{"formula": "BiCu2F6", "sg": "P-1", "xc": "r2SCAN+U", "nearest neighbours (Cu–F) [Å]": 1.92, "nearest neighbours (Bi–F) [Å]": 2.25}
{"formula": "Y11Sn10", "sg": "I4/mmm", "xc": "DFT (r2SCAN)", "nearest neighbours (Sn–Sn) [Å]": 2.89, "nearest neighbours (Y–Sn) [Å]": 2.92}
{"formula": "RhHg2", "sg": "P4/mmm", "xc": "DFT (r2SCAN)", "nearest neighbours (Rh–Hg) [Å]": 2.75}
{"formula": "omega-phase zirconium", "xc": "DFT (r2SCAN)", "nearest neighbours (Zr–Zr) [Å]": 2.91}
{"formula": "C6H14O2S2", "sg": "P-1", "xc": "r2SCAN+rVV10", "nearest neighbours (C–H) [Å]": 1.09, "nearest neighbours (O–S) [Å]": 1.51}
{"formula": "C12H10FN3O", "sg": "P2_1", "xc": "r2SCAN+rVV10", "nearest neighbours (H–N) [Å]": 1.03, "nearest neighbours (C–H) [Å]": 1.08, "nearest neighbours (N–N) [Å]": 1.28, "nearest neighbours (O–N) [Å]": 1.28, "nearest neighbours (C–F) [Å]": 1.35, "nearest neighbours (C–C) [Å]": 1.38}
{"formula": "RuCl2F5", "sg": "P-1", "xc": "r2SCAN+rVV10", "nearest neighbours (Ru–F) [Å]": 1.84, "nearest neighbours (Cl–Cl) [Å]": 1.97}
{"formula": "BiInS2", "sg": "R3m", "xc": "r2SCAN+rVV10", "nearest neighbours (Bi–S) [Å]": 2.76, "nearest neighbours (In–S) [Å]": 2.92}
{"formula": "La2Ni4Ga5", "sg": "Fmmm", "xc": "DFT (r2SCAN)", "nearest neighbours (Ni–Ga) [Å]": 2.42, "nearest neighbours (La–Ni) [Å]": 3.03}
{"formula": "NaAgGaF6", "sg": "P4_2nm", "xc": "DFT (r2SCAN)", "nearest neighbours (Ga–F) [Å]": 1.86, "nearest neighbours (Ag–F) [Å]": 2.11, "nearest neighbours (Na–F) [Å]": 2.16}
{"formula": "TaPt6In", "sg": "P4/mmm", "xc": "DFT (r2SCAN)", "nearest neighbours (Pt–Pt) [Å]": 2.76, "nearest neighbours (Ta–Pt) [Å]": 2.76, "nearest neighbours (Pt–In) [Å]": 2.82}
{"formula": "CsNbO(SO4)2", "sg": "Pnma", "xc": "DFT (r2SCAN)", "nearest neighbours (S–O) [Å]": 1.43, "nearest neighbours (Nb–O) [Å]": 1.70, "nearest neighbours (Cs–O) [Å]": 2.95}
{"formula": "La7Ta3W4O30", "sg": "P-1", "xc": "DFT (r2SCAN)", "nearest neighbours (W–O) [Å]": 1.79, "nearest neighbours (Ta–O) [Å]": 1.86, "nearest neighbours (La–O) [Å]": 2.40}
{"formula": "C14H8ClCrHgNO3", "sg": "P2_1", "xc": "r2SCAN+rVV10", "nearest neighbours (Hg–Cl) [Å]": 2.33}
{"formula": "Fe6CoPt5", "sg": "Immm", "xc": "DFT (r2SCAN)", "nearest neighbours (Fe–Co) [Å]": 2.55, "nearest neighbours (Fe–Pt) [Å]": 2.60}
{"formula": "ordered Ti5Ge1.5Si1.5", "sg": "P-62m", "xc": "DFT (r2SCAN)", "nearest neighbours (Ti–Ti) [Å]": 2.54, "nearest neighbours (Ti–Si) [Å]": 2.56, "nearest neighbours (Ti–Ge) [Å]": 2.58}